Computed values

Task: estimate the PBEsol + Landauer transport result for an interstitial O impurity at the (1 -4 0)/(-10 -2 7) asymmetric Σ51 boundary, 48.9°, in bcc Mo (site ranked 63 of 121 by stability with a machine-learned interatomic potential (1 = most stable), 0.81 solute atoms/nm²) (remark: the same calculation in r2SCAN missed its lab check on pure metals' clean boundaries).
Answer: specific resistance added to the clean boundary's 0.024 fΩ m², specific resistance 1.01 fΩ m², mean electron reflection probability (incident from the (1 -4 0) grain) 56.8 %, mean electron reflection probability (incident from the (-10 -2 7) grain) 54.6 % and Landauer conductance per area 0.5544 ×10¹⁵ S/m²